Task: estimate the SevenNet-0 (machine-learned potential) result for CsSr2O6I in R3, rhombohedral.
Answer: bulk elastic modulus 58 GPa